MgCoIr2B (space group P4/mmm) was studied in HSE06, where its density of states within about 0.2 eV of the Fermi level equals 0.290 states/eV per atom.
VWTi2C4 (space group R-3m) was studied in SCAN, where its density of states within about 0.2 eV of the Fermi level equals 0.370 states/eV per atom.
Within LDA, Co2AuSn4 (space group R-3m) (P = 5 GPa) is found to have a density of states within about 0.2 eV of the Fermi level of 0.488 states/eV per atom.
Within N12, Ir2Ni (space group P-3m1) (biaxially strained by +0.75% in the (11-20) plane) is found to have a density of states within about 0.2 eV of the Fermi level of 1.321 states/eV per atom, a mean Fermi velocity of 3.866 10⁵ m/s, an energy relative to the unstrained cell of 2.652 meV/atom and a mean in-plane stress, positive in tension of 4.476 GPa.